Calculated properties

Task: estimate the HSE06 on r2SCAN geometries result for an O atom (bonded to 2 In and 2 Zn; 3.51 Å from the defect) at an O vacancy holding one H (charge +1; as H on metal; the missing O was bonded to 2 In and 2 Zn; nearest metals Zn at 2.0 Å, Zn at 2.1 Å, In at 2.1 Å, In at 2.4 Å and Zn at 3.4 Å) in amorphous In-Zn-O with In:Zn = 1:2 (remark: such values missed their lab check; a learned potential made the glass).
Answer: ¹⁷O quadrupole coupling constant (C_Q) 2.30 MHz

Q: What does ωB97M-V//r2SCAN+rVV10 give for AlCl3 on bare beta-Si3N4(0001) (coverage 0.67 per nm², reacted: split into Al (on N) and 3 × Cl (on Si), 3 Al-Cl bonds opened) (remark: not checked against measurements; counts from the monomer, though the vapour can be largely dimers; the surface is metastable, as it has a lower form; other products may be lower)?
A: The energy of reactive adsorption from the gas phase, negative for exothermic adsorption is -6.06 eV.

Q: What does PBEsol give for Ni solute substituting for W at the 71° mixed dislocation with Burgers vector 1/2⟨111⟩ in tungsten (Im-3m) (Burgers vector 1/2⟨111⟩, line along ⟨111⟩, glide plane (110), one defect per 8.2 Å of line)?
A: The nearest-neighbor distance of Ni at the dislocation core is 2.43 angstrom, the q_Löwdin(Ni) at the dislocation core is 0.46 e, the separation between the most favourable binding site and the centre of the dislocation core is 1.3 angstrom and the excess Voronoi volume of the lowest-energy site, evaluated in the undecorated dislocation core is -3.1 %.

Q: What does scalar-relativistic Hartree-Fock give for the copper–strontium neutral-atom pair in isolation (lowest electronic state found, head-on collision, by centre-of-mass energy) (remark: not checked against measurements)?
A: The closest-approach distance at 1 eV is 2.378 angstrom, the closest-approach distance at 3 eV is 2.033 angstrom, the closest-approach distance at 10 eV is 1.624 angstrom, the closest-approach distance at 30 eV is 1.320 angstrom, the closest-approach distance at 100 eV is 1.033 angstrom and the closest-approach distance at 300 eV is 0.808 angstrom.

Task: estimate the transition-state theory on r2SCAN+rVV10 result for dicarbonyl(methylcyclopentadienyl)(nitrosyl)molybdenum adsorbed on a full inhibitor layer of acetylacetone (enol) (bound by Hacac → C5H7O2* + ½ H2; 3.3 per nm²), less one molecule per cell, on Mo (110), bare (1.54 nm² cell, gas at 10 Pa) (remark: not checked against measurements; with estimated vibrations).
Answer: log10 of the fractional coverage of physisorbed or chemisorbed intact molecules in equilibrium with the gas at 250 °C, not counting reactions -7.5

Task: estimate the r2SCAN+rVV10 result for Al-substituted polar orthorhombic ZrO2 with Al on 6.25% of cation sites and 1.56% of the O sites vacant to compensate it ((111) film at -1% biaxial strain, one quasi-random Zr30Al2O63 cell, uniform polarization reversal with the polar and spacer layers swapping roles) (remark: this method missed its lab check; the polar phase is strongly distorted; real films switch at far lower fields).
Answer: intrinsic coercive field for forward switching, from the steepest slope of the energy path 4.6 MV/cm and homogeneous-switching coercive field from the path's steepest slope, backward 2.2 MV/cm

Task: estimate the HSE06 result for wurtzite GaN with Yb on 16.7% of the cation sites (stress-free, one quasi-random Ga40Yb8N48 cell) (remark: not checked against measurements).
Answer: longitudinal bulk acoustic wave velocity along the c axis, open circuit 6.68 km s⁻¹

Task: estimate the r2SCAN+rVV10 result for a free-standing (101) film of 5 cation layers cut from tetragonal (P42/nmc) HfO2 (indexed on a 3.6 × 3.6 × 5.2 Å cell, with 4 H2O taken up on each face per 45 Å² cell) (remark: not checked against measurements; it may have no barrier to the lower form; some molecules are loosely bound and turn easily; sensitive to the arrangement of H; only metastable).
Answer: average bond length in cation layer 1 from the surface with the higher vacuum level 2.119 angstrom, average bond length in cation layer 2 from the surface with the higher vacuum level 2.119 angstrom, average bond length in cation layer 3 from the surface with the higher vacuum level 2.137 angstrom, average bond length in cation layer 4 from the surface with the higher vacuum level 2.121 angstrom and average bond length in cation layer 5 from the surface with the higher vacuum level 2.120 angstrom

Task: estimate the r2SCAN+rVV10 result for the reaction Si-O + HCl → Si-Cl + H-O of one molecule with one Si-O bond in P-doped silica glass (PSG, atomic P/Si = 1/8, Si32P4O74 supercell) (at one 1.63 Å bond picked as typical, with the attacked Si bonded to 4 O, and the leaving O to 2 Si at an angle of 156° to the bond) (remark: the glass is a bond-switching model).
Answer: computed band gap Eg at Γ of the pristine host (no molecule present) 5.85 eV, computed Γ-point band gap of the supercell in the pre-reaction complex 5.84 eV and computed supercell band gap at Γ in the product state 5.83 eV

Q: What does harmonic transition-state theory on rev-vdW-DF2 give for the dissociation of adsorbed NH2 into adsorbed NH and H on N-covered, Si-terminated tetragonal MoSi2(112) (9.7 N nm⁻²) (1.24 nm² cell) (remark: this method missed its lab check on clean surfaces' barriers; the surface itself rearranges; the layer has a lower arrangement that the search missed; the barrier may be too high, as the path starts above the reactants' lowest state; may include a further rebuilding of the surface; the barrier may be too low, as DFT didn't follow the whole path)?
A: The log10 of the forward rate constant in s⁻¹ at 200 °C is -7.2, the log10 of the forward rate constant in s⁻¹ at 300 °C is -3.8 and the log10 of the forward rate constant in s⁻¹ at 400 °C is -1.5.

Task: estimate the B2GP-PLYP-D3(BJ)//ωB97X-D3(BJ) result for gaseous MoCl4Br⁻ (triplet, anion of: bromotetrachloromolybdenum) (remark: the singlet is spin-contaminated, so the true gap is probably about twice this).
Answer: electronic energy of the singlet state with respect to the triplet state 0.37 eV

Task: estimate the PBEsol (partly with r2SCAN force constants) + T-matrix and Boltzmann transport result for substitutional rhenium on the aluminum site (ReAl) in w-aluminum nitride (charge +2, 2 unpaired electrons, no free-carrier scattering, 1e20 defects/cm³) (remark: the same calculation in r2SCAN missed its lab check on dopants that give free carriers; the defect's scattering is probably a little low; leaves out scattering by the defect's spin or reorientation).
Answer: in-plane (⊥ c) lattice thermal conductivity at 300 K 89.9 W m⁻¹ K⁻¹ and c-axis lattice thermal conductivity κL at 300 K 92.5 W m⁻¹ K⁻¹

Task: estimate the HSE06 (partly with r2SCAN force constants) + T-matrix and Boltzmann transport result for H on As's site in zinc-blende InAs (F-43m) (charge +2, H relaxed off the site, like an interstitial beside a vacancy, no free-carrier scattering, 1e20 defects/cm³) (remark: the same calculation in r2SCAN missed its lab check on dopants that give free carriers; the defect's scattering is probably a little low).
Answer: kL (T = 200 K) 12.4 W m⁻¹ K⁻¹, kL (T = 400 K) 7.60 W m⁻¹ K⁻¹ and kL (T = 600 K) 5.59 W m⁻¹ K⁻¹

Q: What does scalar-relativistic r2SCAN give for the argon–iodine neutral-atom pair in isolation (lowest electronic state found, head-on collision, by centre-of-mass energy) (remark: not checked against measurements)?
A: The closest-approach distance at 1 eV is 2.483 angstrom, the closest-approach distance at 3 eV is 2.180 angstrom, the closest-approach distance at 10 eV is 1.822 angstrom, the closest-approach distance at 30 eV is 1.491 angstrom, the closest-approach distance at 100 eV is 1.161 angstrom and the closest-approach distance at 300 eV is 0.862 angstrom.

Q: What does HISS give for interstitial O2 in amorphous In-Zn-O (In:Zn = 5:1) (at a site beside a void where it rests at charge 0 as a triplet O2 molecule, with O bonded to In at 2.37 Å, In at 2.44 Å, and O bonded to no metal) (remark: a learned potential made the glass; not checked against measurements, and a related check on crystals missed; one site in one model; includes a lasting rearrangement of the glass)?
A: The effective correlation energy U is 0.83 eV.

Task: estimate the r2SCAN + T-matrix and Boltzmann transport result for substitutional zirconium on the gallium site (ZrGa) in cubic gallium(III) arsenide (charge +1, no free-carrier scattering, 1e20 defects/cm³) (remark: this method missed its lab check on dopants that give free carriers; the defect's scattering is probably a little low).
Answer: mode-averaged phonon-defect scattering rate at 0.5 THz with only the interatomic force constants (IFCs) perturbed 0.087 ns⁻¹, mode-averaged phonon-defect scattering rate at 1 THz with only the interatomic force constants (IFCs) perturbed 1.9 ns⁻¹, mode-averaged phonon-defect scattering rate at 1.5 THz with only the interatomic force constants (IFCs) perturbed 17 ns⁻¹, mode-averaged phonon-defect scattering rate at 2 THz with only the interatomic force constants (IFCs) perturbed 90 ns⁻¹, mode-averaged phonon-defect scattering rate at 3 THz with only the interatomic force constants (IFCs) perturbed 40 ns⁻¹ and mode-averaged phonon-defect scattering rate at 4 THz with only the interatomic force constants (IFCs) perturbed 5.2 ns⁻¹

Q: What does HSE06-D3(BJ)//r2SCAN+rVV10 give for the etch step (*Si)2GeCl2 + Cl2(g) → (*Si)GeCl3 + *SiCl (Cl2 breaking the Ge-Si back bond; once the site has reacted with 1 Cl2; Ge in place of the reacting Si atom) on Si(100)-(2×1):Cl with one Cl on each dimer atom (1.18 nm² cell) (remark: r2SCAN+rVV10 missed its lab check on barriers; a lower path may exist; includes the strain of a crowded layer)?
A: The E(TS) − E(adsorbed state) is 0.70 eV, the TS energy relative to separated reactants is 0.51 eV, the reverse barrier is 2.77 eV and the largest cumulative energy rise between any state and a later one on the reaction pathway is 0.70 eV.

Q: What does r2SCAN give for substitutional copper on the silicon site (CuSi) in α-quartz silicon dioxide (P3221) (net spin 4 μB at charge +1 and 3 μB at charge 0) (remark: the same atoms are lower as another defect; one charge would lose its carrier to a band; this method missed its lab check)?
A: The (0/+) level relative to the valence band maximum is -0.07 eV and the (0/+) level's depth below the conduction band minimum is 6.68 eV.

Q: What does HSE06 on r2SCAN+rVV10 geometries give for wurtzite GaN with Gd on 8.33% of the cation sites ((0001) film at -3% biaxial strain, one quasi-random Ga44Gd4N48 cell) (remark: this method missed its lab check; 4f levels left out)?
A: The computed E_gap (counting any defect levels) is 3.30 eV.

Task: estimate the r2SCAN-D4//ωB97X-D3(BJ) result for the gas-phase dissociative ionization e⁻ + ZrCl3(StBu) → ZrCl3 + StBu⁺ (rearranged) + 2 e⁻ (remark: not checked against measurements).
Answer: 0 K thermochemical threshold energy 9.86 eV

Task: estimate the RPBE on rescaled r2SCAN geometries result for an additional F atom in a-Mo2C (in one cell, at the most stable site, with nearby atoms Mo 2.22, Mo 2.23, Mo 2.23, Mo 2.26 Å away, without zero-point energy) (remark: not checked against measurements; a most stable site has a host atom moved to another place, and a lower one may have been missed; a learned potential made the glass).
Answer: incorporation energy per atom at the most stable site (F2 gas reference) -0.73 eV

Q: What does r2SCAN+rVV10 give for a top La atom (originally bonded to 9 F) carrying 2 Br (the surface has 2 F fewer) on LaF3(0001) (1.33 nm² cell)?
A: The Bader partial charge on the lanthanum atom is 2.33 e, the Σq_Bader over the ligands is -1.42 e, the outward shift of the La atom is 0.01 angstrom, the shortest La–surface bond length is 2.40 angstrom and the remaining surface coordination of the La atom, ligands excluded is 7.

Task: estimate the r2SCAN+rVV10//rev-vdW-DF2 result for the reaction ScHCp2* → ScCp2* + H* on Al/Sc-terminated Al3Sc(111) (remark: this method puts whole depositions too far uphill).
Answer: reaction energy at infinite separation of the adsorbed species -0.07 eV

Q: What does PBE0-D3(BJ)//ωB97X-D3(BJ) give for the V⁺ + O⁻ ion-pair channel in gas-phase electron–VO collisions (remark: not checked against measurements)?
A: The 0 K thermochemical threshold energy is 11.59 eV.

Q: What does RPBE ΔSCF on r2SCAN+rVV10 geometries give for a Cl atom (bonded to Al and 2 Ru of the surface) of reacted MoOCl4 (split into Cl3MoO (on Al and Ru) and Cl (on Al and Ru)) on bare RuAl(110) (coverage 1.00 per nm²) (remark: its lab check passed, but had no case like this; other products may be lower)?
A: The Cl 2p3/2 XPS peak position on a Fermi-referenced binding-energy scale calibrated with one measured line is 198.75 eV.

Task: estimate the LDA result for polar orthorhombic (Pca21) Hf0.5Zr0.5O2 with Y on 6.25% of the cation sites and compensating vacancies on 1.56% of the O sites (clamped to the polar phase's (111) plane at +2% biaxial strain, in its own lowest orientation, one quasi-random Hf15Zr15Y2O63 cell) (remark: not checked against measurements).
Answer: ΔE relative to the polar Pca2_1 film 0.0 meV per formula unit

Q: What does r2SCAN+rVV10//rev-vdW-DF2 give for Ni(111) with adsorbed CH3CH(CH3)NCH2 (remark: the same calculation in rev-vdW-DF2 missed its lab check)?
A: The adsorbate binding energy (negative = attractive) is -1.68 eV and the formation energy relative to CH4(g), NH3(g) and H2(g) is 3.03 eV.

Task: estimate the r2SCAN+rVV10 result for the reaction B-O + HCl → B-Cl + H-O of one molecule with one B-O bond in B/P co-doped amorphous silica (3 B and 2 P per 14 Si, Si28B6P4O75 supercell) (at one 1.37 Å bond picked for a low transition state, with the attacked B bonded to 3 O, and the leaving O to 1 B and 1 Si at an angle of 127° to the bond) (remark: this method missed its lab check on reaction energies; the glass is a bond-switching model; the attacked bond doesn't fully break).
Answer: Gibbs energy of reaction ΔrG (25 °C, all partial pressures 1 bar) 0.60 eV, Gibbs energy of reaction ΔrG (400 °C, all partial pressures 1 bar) 1.18 eV and Gibbs energy of reaction ΔrG (900 °C, all partial pressures 1 bar) 1.93 eV

Q: What does r2SCAN with HSE06 band edges give for substitutional phosphorus on the oxygen site (PO) in tetragonal rutile stannic oxide (in the growth that favours it most, with chemical potentials relative to the elements of -1.71 eV for P and -2.81 eV for O) (remark: not checked against measurements)?
A: The ΔEf(q = +1) with the Fermi energy at the VBM is 2.93 eV, the ΔEf(q = 0) with the Fermi energy at the VBM is 5.64 eV and the ΔEf(q = -1) with the Fermi energy at the VBM is 8.68 eV.

Q: What does HISS give for substitutional iridium on the silicon site (IrSi) in 4H-silicon carbide (P63mc) (on the hexagonal site of Si, net spin 2 μB at charge -1 and 3 μB at charge -2)?
A: The configuration coordinate displacement ΔQ for the -1/-2 transition is 0.67 amu^½ Å and the maximum displacement of any atom between the q = -1 and q = -2 geometries is 0.07 angstrom.

Q: What does r2SCAN give for C at the Cu(111)/Ti(0001) coincidence interface (most stable site, one solute atom per 0.66 nm², matched at 4:3 surface cells, rotated by 30°, Ti strained by -0.6% and -0.6%) (remark: an idealized interface, with no sites tried inside the Ti; a lower, rearranged form isn't counted)?
A: The nearest Cu neighbour distance from the C solute is 2.03 angstrom, the nearest Ti neighbour distance from the C solute is 2.03 angstrom and the Voronoi volume of the C solute is 8.8 Å^3.

Task: estimate the r2SCAN result for the H-decorated •Ge≡Ge_3 center in the near-interface region of a HfO2/Ge(001) stack (0.4 Å into the Ge from interface 1, the upper (001) face of Ge against HfO2) (remark: one site in one model; a lower structure may be missing; not checked against measurements).
Answer: binding energy Eb (> 0 if bound) with respect to the H interstitial 5.3 Å deep in Ge, for EF at the Ge VBM 1.72 eV, binding energy relative to interstitial H at a depth of 5.3 Å in the Ge (positive if bound) with the Fermi level at Ge midgap 1.72 eV and binding energy relative to interstitial H at a depth of 5.3 Å in the Ge (positive if bound) with the Fermi level at the Ge conduction band minimum 1.57 eV